Simulation summary

Task: estimate the r2SCAN result for GeSiWZr₂ [Pmc2₁, #26] (superlattice period 2 + 2).
Answer: average distance from Ge to its 9 nearest neighbors 2.727 angstrom